DFT results

With Boltzmann equation in r2SCAN, we obtain for tetragonal AgInGeSe4 (#82) a ratio of the best direction's lattice thermal conductivity to the worst's at 300 K by the Boltzmann equation in r2SCAN of 1.05, a lattice thermal conductivity in its worst direction at 300 K by the Boltzmann equation in r2SCAN of 2.07 W/(m K), a mean width of the phonons, as a share of their frequency, in r2SCAN at 300 K of 2.2 % and a mean lattice thermal conductivity at 300 K by the Boltzmann equation in r2SCAN of 2.15 W/(m K).
Calculations on SrAg2SiSe4 (I222) with r2SCAN+rVV10 with independent particles and HSE06's gap yield a spread of the onset of absorption between polarisations of 0.26 eV, an electronic permittivity by independent particles of 6.75, a limiting solar efficiency of a film 500 nm thick of 7.5 % and an absorption coefficient at 589 nm of 0.46 per μm.
Calculations on hexagonal tantalum cobalt silicide (Ta2Co3Si) (#194) with r2SCAN (remark: the magnetic order is undecided) yield a largest atomic moment of 0.08 μB, a magnetisation of 0.06 T, a size of the spin polarisation at Fermi level of 12 % and a lead of parallel spins over the best other order of 0.0 meV per magnetic atom.
Calculations on monoclinic copper manganese oxide (CuMnO2) (#12) with Boltzmann equation in r2SCAN+U (remark: without scattering by spins) yield a ratio of the lattice thermal conductivity in r2SCAN+U at 300 K in the best direction to that in the worst of 3.05, a lattice thermal conductivity in r2SCAN+U at 300 K in the worst direction of 10.23 W/(m K) and a mean lattice thermal conductivity at 300 K by the Boltzmann equation in r2SCAN+U of 23.36 W/(m K).
With HSE06, we obtain for tetragonal indium arsenide (InAs) (#136) a calculated least direct gap of 0.55 eV and a calculated band gap with spin-orbit coupling of 0.43 eV. As measured, InAs (F-43m) has a band gap of 0.35 eV (300 K) and a band gap of 0.35 eV (298 K).
With the Boltzmann equation for a metal (r2SCAN, scaled by Ziman's formula, with PBEsol's spin-orbit correction), we obtain for orthorhombic niobium telluride (NbTe3) (#63) a phonon-limited resistivity at 77 K by Ziman's formula in r2SCAN, with any correction for spin-orbit coupling of 12.62 μΩ cm.
With r2SCAN+rVV10, we obtain for the (011) surface of monoclinic niobium selenide (NbSe5) (#12) a surface energy of 0.22 J/m².
With r2SCAN, we obtain for orthorhombic aluminum germanide (AlGe) (#58) a density of 3.86 g/cm³, an energy above competing phases of 43 meV/atom and a cohesive energy of 3.69 eV/atom.
With r2SCANh, we obtain for orthorhombic AgCu2SbS4 (#31) a volume of 20.9 Å³ per atom.
With r2SCAN, we obtain for cubic mercury beryllium telluride (Hg3BeTe4) (#215) a volume of 31.9 Å³ per atom.
With HSE06, we obtain for orthorhombic holmium tungsten boride (HoWB4) (#55) (remark: 4f levels left out) a calculated band gap of 0.40 eV.
Calculations on the (11-2) surface of monoclinic bismuth indium oxide (BiIn2O5) (#15) with r2SCAN yield a surface energy of 0.80 J/m².
Calculations on the (130) surface of Y2InSn3 (Cmmm) with r2SCAN yield a work function of 4.20 eV.
Calculations on rhombohedral aluminum sulfide (AlS) (#160) (temperature: 500) with r2SCAN+D4 yield a lattice thermal conductivity in its best direction at 500 K by the Boltzmann equation in r2SCAN of 32.52 W/(m K), a mean lattice thermal conductivity with one isotope of each element at 500 K by the Boltzmann equation in r2SCAN of 22.35 W/(m K), a share of the heat-carrying phonons' scattering that is by four-phonon collisions at 500 K by the Boltzmann equation in r2SCAN of 16.5 %, a free path beyond which half of the heat is carried at 500 K by the Boltzmann equation in r2SCAN of 61.2 nm, a lattice thermal conductivity along a at 500 K by the Boltzmann equation in r2SCAN of 32.52 W/(m K) and a lattice thermal conductivity along b at 500 K by the Boltzmann equation in r2SCAN of 32.52 W/(m K).
With r2SCAN+rVV10, for the best-conducting or the mean polarisation, we obtain for cubic ZrCu4In intermetallic (#216) (remark: above a zero of ε1 at 0.62 eV that is too damped to count) an energy of the lowest plasmon for the best-conducting or the mean polarisation of 13.89 eV.
Calculations on ThOTe (P4/nmm) (gap: own, wavelength: 589, thickness: 500) with r2SCAN with independent particles and HSEsol's gap yield a spread of the onset of absorption between polarisations of 1.13 eV, an absorption coefficient at 589 nm of 5.87 per μm, a limiting solar efficiency of a film 500 nm thick of 12.3 % and an electronic permittivity by independent particles of 9.80.
Calculations on monoclinic Y3U2Ru4 intermetallic (#12) with r2SCAN yield a shear modulus of 47 GPa and a Young's modulus of 123 GPa.
With HSE06 with spin-orbit coupling, we obtain for orthorhombic ZnInAsSe (#31) (plane: (1 0 0), donors: 5, acceptors: 5, bias: 0.3, permittivity: 19.1) a calculated excess of its least direct gap over that gap of 0.00 eV and a density-of-states mass of the n side's electrons of 0.11 mₑ.
Calculations on orthorhombic PrGa4 intermetallic (#74) with r2SCAN, with independent particles yield a film's extinction coefficient k at 193 nm of 2.45 and a film's refractive index n at 193 nm of 0.68.
With r2SCAN+U, we obtain for monoclinic silver copper gallium oxide (Ag2CuGaO4) (#10) a density of 7.24 g/cm³ and an energy above competing phases of 10 meV/atom.
Calculations on orthorhombic tungsten osmium boride (W2OsB2) (#58) (compare: mixture) with PBEsol against the same mixture relaxed again yield an energy in PBEsol above the mixture of its competing phases of 37 meV per atom.
With strained cells' levels (r2SCAN, without spin-orbit coupling), we obtain for tetragonal ordered Cd0.2Zn0.8Se (#82) (temperature: 900, bands: hse06, carriers: electrons, doping: 19) an electrons' deformation potential of 5.8 eV.
With anisotropic Eliashberg theory in r2SCAN, we obtain for Dy2PdGa3 (Cm) a superconducting temperature by anisotropic Eliashberg theory in r2SCAN of 0.4 K.
With r2SCAN, we obtain for Sr2ErNbO6 (P21/c) a density of 6.35 g/cm³ and an energy above competing phases of -42 meV/atom.
Calculations on the (11-20) surface of rhombohedral strontium lutetium iridium oxide (Sr3LuIrO6) (#167) with r2SCAN yield a surface energy of 0.99 J/m².
Calculations on orthorhombic aluminum oxide (Al2O3) (#33) with r2SCAN yield a density of 3.77 g/cm³, an energy above competing phases of 25 meV/atom and a cohesive energy of 6.42 eV/atom. In the lab, it shows a density of 3.72 g/cm³ (κ). In the lab, Al2O3 (phase not stated) shows a cohesive energy of 734.05 kcal/mol (enthalpy of atomisation at 298.15 K).
With r2SCANh, we obtain for stillwellite-type PbBPO5 a calculated band gap of 5.90 eV.
With r2SCAN, we obtain for antiperovskite Sc3InN (#221) a product of λ and the phonons' mean square energy in r2SCAN, with any correction for spin-orbit coupling of 210 meV² and a logarithmic mean energy of the phonons that couple of 30.5 meV.
With r2SCAN+rVV10, we obtain for monoclinic silver manganese chloride (AgMn3Cl8) (#12) (remark: the magnetic order is undecided) a magnetic moment of 1.17 μB per atom.
Calculations on rhombohedral Gd2H4S (#166) with r2SCAN+rVV10 yield a largest atomic moment of 6.83 μB, a magnetisation of 0.00 T and a lead of parallel spins over the best other order of -6 meV per magnetic atom.
With HSE06, we obtain for La5AlSi2O13 (P21/m) a calculated least direct gap of 6.16 eV.
With r2SCAN+rVV10, we obtain for an orthorhombic Ba3Sc(CO3)F7(221) slab (#63) an ionization energy of 6.27 eV.